r²SCAN+rVV10 gives a free-standing (201) slab of antipolar orthorhombic (Pbca) ZrO2 with 3 cation layers (hkl relative to a 10.1 Å × 5.3 Å × 5.1 Å cell, unpassivated) (remark: not checked against measurements; the film left that phase as it relaxed, and what it became depends on the search) a surface excess stress per side of the slab, parallel to the 5.26 Å cell axis (negative if compressive) of -1.15 N/m, an excess in-plane normal force per unit width per face perpendicular to the 5.26 Å cell edge (positive in tension) of 5.93 N/m and an absolute in-plane excess shear stress per surface parallel to the 5.26 Å cell edge of 0.50 N/m.